Calculated properties

| Formula | System | Functional | Remark | Thermodynamic threshold energy at 0 K [eV] |
|---|---|---|---|---|
| gas-phase dissociative ionization e⁻ + PH2(NHMe) → PH2⁺ + NHMe + 2 e⁻ | - | ωB97M-V//ωB97X-D3(BJ) | not checked against measurements | 12.77 |
| gas-phase dissociative ionization e⁻ + Ge(iPr)Cl3 → GeCl3⁺ + iPr + 2 e⁻ | - | ωB97M-V//ωB97X-D3(BJ) | not checked against measurements | 11.63 |
| the gas-phase dissociative electron attachment e⁻ + AlMe2Et → AlMe2⁻ + C2H5 | - | ωB97M-V//ωB97X-D3(BJ) | not checked against measurements | 2.44 |
| electron-attachment-induced OH loss from gas-phase TiF(OH)3 giving TiF(OH)2⁻ | - | r2SCAN-D4//ωB97X-D3(BJ) | not checked against measurements | 4.36 |
| gas-phase ion-pair formation e⁻ + CF3CF=CHF → CF3CFCH⁺ (rearranged) + F⁻ + e⁻ | parent molecule: (Z)-1,2,3,3,3-pentafluoropropene | B2GP-PLYP-D3(BJ)//ωB97X-D3(BJ) | not checked against measurements | 9.58 |
| reaction WO2(OH)(g) + e⁻ → WO2⁺(g) + OH(g) + 2e⁻ | - | r2SCAN-D4//ωB97X-D3(BJ) | not checked against measurements | 14.04 |
| gas-phase dissociative ionization e⁻ + BHEt2 → BEt2⁺ + H + 2 e⁻ | - | r2SCAN-D4//ωB97X-D3(BJ) | not checked against measurements | 10.16 |
| gas-phase dissociative ionization e⁻ + AlBr3(PMe3) → AlBr2(PMe3)⁺ + Br + 2 e⁻ | - | ωB97M-V//ωB97X-D3(BJ) | not checked against measurements | 10.10 |
| reaction TiClBr2(g) + e⁻ → TiClBr⁻(g) + Br(g) | - | B2GP-PLYP-D3(BJ)//ωB97X-D3(BJ) | not checked against measurements; a ground state's spin is unsure | 2.55 |
| the gas-phase dissociative electron attachment e⁻ + SiF3(NMe2) → SiF3 + NMe2⁻ | - | r2SCAN-D4//ωB97X-D3(BJ) | not checked against measurements | 3.77 |
| the gas-phase dissociative ionization e⁻ + SiCl(NH2)2 → Si(NH2)2⁺ + Cl + 2 e⁻ | - | r2SCAN-D4//ωB97X-D3(BJ) | not checked against measurements | 11.01 |
| gas-phase dissociative ionization e⁻ + GeCl2(NMe2) → GeCl2⁺ + NMe2 + 2 e⁻ | - | PBE0-D3(BJ)//ωB97X-D3(BJ) | not checked against measurements | 11.28 |
| electron-induced breakup of a free AcOH molecule into structurally rearranged OAc⁺, a neutral hydrogen atom and 2 outgoing electrons | parent molecule: acetic acid | ωB97M-V//ωB97X-D3(BJ) | - | 12.28 |
| gas-phase dissociative ionization e⁻ + Si(SiMe3)Cl3 → SiCl3 + SiMe3⁺ + 2 e⁻ | - | ωB97M-V//ωB97X-D3(BJ) | not checked against measurements | 9.71 |
| gas-phase ion-pair formation e⁻ + BCl2(SMe) → BCl2⁺ + SMe⁻ + e⁻ | - | CCSD(T)//ωB97X-D3(BJ) | not checked against measurements | 9.97 |
| the gas-phase dissociative ionization e⁻ + GaI → Ga + I⁺ + 2 e⁻ | - | CCSD(T)//ωB97X-D3(BJ) | not checked against measurements | 13.63 |